optB88-vdW//rev-vdW-DF2 predicts that the reaction CH3OH* → CH3O* + H* on Ru(0001) precovered with 1.3 (EtCp) per nm² (1.59 nm² cell) (remark: the same calculation in rev-vdW-DF2 missed its lab check on clean surfaces' barriers; any barrier to entering the layer is left out) has an apparent activation barrier, referenced to the gas-phase reactant of -0.11 eV.